{"formula": "Co5 Fe4", "sg": "I4/mmm, No. 139", "xc": "r2SCAN meta-GGA", "density [g/cm³]": 8.42, "energy above competing phases [meV/atom]": -2, "cohesive energy [eV/atom]": 4.90, "states at Fermi level [per eV per atom]": 0.33}
{"formula": "Ga4 La3 Mg7", "sg": "C2/m, No. 12", "xc": "r2SCAN meta-GGA", "density [g/cm³]": 4.30, "energy above competing phases [meV/atom]": 19, "cohesive energy [eV/atom]": 2.92, "states at Fermi level [per eV per atom]": 0.41}